DFT results

Formula	Symmetry	System	Functional	Result
ordered Mg<sub>0.5</sub>Hg<sub>0.5</sub>Se	R3m, rhombohedral	on the lattice of MgHgS2	DFT (r2SCAN)	calculated electronic band gap 0.96 eV
sodium hexafluoroantimonate(V)	Fm-3m, cubic	+1.6% uniaxial strain along [110], other dimensions held	DFT (r2SCAN)	average electron effective mass 0.95 mₑ
CsPbI3	I4/mcm	+3.6% uniaxial strain along [100]	PBE+D3	average electron effective mass 0.18 mₑ
Pb<sub>2</sub>SnTiO<sub>6</sub>	P4mm, tetragonal	-	DFT-PBEsol	lowest zone-center optical phonon frequency (negative if imaginary) 26.68 cm⁻¹